- am-SiO$_2$ with a surface OH concentration of 4.1 per nm², surface O atom (bonded to H and Si, and to Al of the adsorbate; donating an H bond to O; 1.3 Å below the adsorbate-free surface's top heavy atom) beside intact adsorbed AlEt3, at a coverage of 0.69/nm²: r²SCAN ΔSCF on r²SCAN+rVV10 geometries (remark: its lab check passed, but had no case like this; one small patch, and a learned potential made the glass; the surface is metastable, as it has a lower form; at best metastable, as a reacted form is lower) O 1s BE (vs. E$_{vac}$ of the adsorbate-free surface, one-point calibration to experiment) 539.36 eV, ΔE$_B$(O 1s) relative to the substrate line 1.16 eV, O 1s initial-state shift vs. the substrate line 1.02 eV, final-state term of ΔE$_B$(O 1s) relative to the substrate peak 0.14 eV
- am-Al$_2$O$_3$ with a surface OH concentration of 7.2 per nm², surface O atom (bonded to 3 Al; 3.8 Å below the adsorbate-free surface's top heavy atom) beside reacted ZnEt2 (split into C2H5Zn (on O) and C2H5 (on Al)), at a coverage of 0.45/nm²: PBEsol ΔSCF on r²SCAN+rVV10 geometries (remark: its lab check passed, but had no case like this; one small patch, and a learned potential made the glass; the surface is metastable, as it has a lower form; other products may be lower) O 1s BE (vs. E$_{vac}$ of the adsorbate-free surface, one-point calibration to experiment) 535.81 eV, ΔE$_B$(O 1s) relative to the substrate line -0.23 eV